Simulation summary

compound & case & method & remark & result \\
\hline
amorphous In-Ga-Zn oxide (In:Ga:Zn = 3:2:1) & O atom (neighbours Ga at 1.81 Å (which has 4 O), Zn at 1.94 Å (3 O), In at 2.09 Å (5 O); 2.86 Å from the defect) at an O vacancy (charge 0; the missing O was bonded to 1 Ga and 3 Zn; nearest metals Zn at 1.6 Å, Ga at 1.7 Å, Zn at 2.3 Å, Zn at 2.5 Å and In at 3.2 Å) & r2SCAN meta-GGA & such values missed their lab check; a learned potential made the glass & quadrupole coupling C_Q of ¹⁷O 4.80 MHz; field-gradient asymmetry η 0.33 \\
gas-phase dissociative ionization e⁻ + SiCl3(NHtBu) → SiCl2(NHtBu)⁺ + Cl + 2 e⁻ & - & CCSD(T)//ωB97X-D3(BJ) & not checked against measurements & thermochemical threshold energy at 0 K 11.38 eV \\